abstraction reaction SiH3N(CH3)2 + NH2 → SiH3N(CH2)(CH3) + NH3 in the gas phase by PW6B95-D3(BJ)//ωB97X-D3(BJ) (remark: the same calculation in ωB97M-V missed its lab check on activation energies) → H(TS) − H(separated reactants) at 298 K on the doublet (S = 1/2) surface 3.9 kJ/mol